An O atom (neighbours Ga at 1.93 Å (which has 4 O), In at 2.04 Å (4 O), In at 2.20 Å (5 O), In at 2.50 Å (5 O); 2.03 Å from the defect) at an O vacancy (charge +2; the missing O was bonded to 1 In, 1 Ga and 1 Zn; nearest metals Ga at 2.1 Å, Zn at 2.1 Å, In at 2.2 Å, Ga at 3.1 Å and Ga at 3.3 Å) in amorphous In-Ga-Zn oxide (In:Ga:Zn = 3:2:1) was studied in r2SCAN with half a core hole (remark: such values missed their lab check; a learned potential made the glass), where its shift of the onset of the O K-edge absorption (relative to the same atom without the defect) equals 0.53 eV and its shift of the centroid of the O K-edge absorption (relative to the same atom without the defect) equals 0.28 eV.